Computed values

crystal & system & theory & remark & result \\
\hline
ZrO$_{2}$:Ga (Pca2₁, 6.25% cation-site substitution, 1.56% of O sites vacant for charge balance) & (111) thin film, in-plane biaxial strain 0%, one Zr$_{30}$Ga$_{2}$O$_{63}$ quasirandom supercell, homogeneous ferroelectric switching along the Pbcm path in which O²⁻ penetrates the cation planes & DFT-LDA & the same calculation in r2SCAN+rVV10 missed its lab check; real films switch at far lower fields & intrinsic coercive field from the path's steepest slope (forward) 15.3 MV/cm; intrinsic coercive field from the path's steepest slope (backward) 14.7 MV/cm \\
bare cubic TaN(100), distorted & O atom (bonded to H, and to Ta of the surface) of intact adsorbed OH, coverage 0.65 per nm² & r2SCAN ΔSCF on r2SCAN+rVV10 geometries & its lab check passed, but had no case like this; the thin slab distorts; the surface is metastable, as it has a lower form; the slab is probably too thin, so it may be 0.4 eV off & core-level O 1s binding energy (from the Fermi level, calibrated to one measured line) 531.43 eV \\
S absorbed interstitially beneath the Si-terminated (021) surface of C49 TiSi$_{2}$ & axes a < c < b, 1.2 S atoms/nm², most stable site 2.37 to 4.73 Å deep & rev-vdW-DF2 & the real surface would probably be partly covered by its own adatoms; metastable, as a structure with a displaced host atom lies over 1 eV lower & largest displacement of a host atom 1.04 Å; strain energy of the host lattice 4.06 eV \\
amorphous In-Ga-Zn-O (In:Ga:Zn = 3:1:1) & In atom (with a share of the trapped electrons; neighbours O at 2.15, 2.17, 2.20, 2.21 and 2.39 Å; nearest metal In at 2.87 Å; 6.51 Å from the defect) at interstitial H (charge -1; as a hydroxyl; nearest metals Ga at 2.4 Å, Ga at 2.4 Å, In at 3.0 Å, In at 3.0 Å and Zn at 3.3 Å) & r2SCAN meta-GGA & a learned potential made the glass; metals trap two of the electrons, and in HSE06 such forms are almost never as stable as charge +1; includes a lasting rearrangement of the glass & gain of s electrons in the atom's sphere (relative to the same atom without the defect) 0.05 \\